Calculated properties

crystal	case	theory	remark	thermodynamic charge-state transition energy (+1/-1) measured from the valence band top of amorphous InGaZnO4 [eV]
N on O's site near the interface of amorphous SiO2 on amorphous InGaZnO4 (model 2)	3.5 Å into the amorphous InGaZnO4 from interface 1	hybrid DFT (HSE06)	one site in one model; this method missed its lab check	1.24